First-principles data

When Pd3Zn7 (space group C2/m, monoclinic) is calculated with r2SCAN meta-GGA (remark: metallic, and in good metals electrons carry most of the heat), the bulk over shear modulus is 3.58, the longitudinal sound speed is 4.45 km/s, the transverse sound speed is 2.01 km/s, the mean sound speed is 2.27 km/s, the Debye temperature is 280 K and the minimum lattice thermal conductivity is 0.81 W/(m K). When K4LaPu3O12 (space group I4/mmm, tetragonal) is calculated with HSE06 hybrid DFT, the computed band gap is 2.12 eV. We ran r2SCAN meta-GGA on Ca2ScPd3 (space group P4/mmm, tetragonal) and found that its interband ε2 (3 eV) is 4.8 and its interband ε2 (5 eV) is 7.5. When Rb2ZrAs2 (space group Ibam) is calculated with r2SCAN+rVV10 shifted to the HSE06 gap, the refractive index at 589 nm (along a) is 2.64, the refractive index at 589 nm (along b) is 2.66 and the refractive index at 589 nm (along c) is 1.88.